According to DFT (PBEsol), BaSrTi2O6 in Fm-3m (+0.75% biaxial strain in the (001) plane) has an energy relative to the unstrained cell of 1.468 meV/atom and a mean in-plane stress, positive in tension of 2.674 GPa.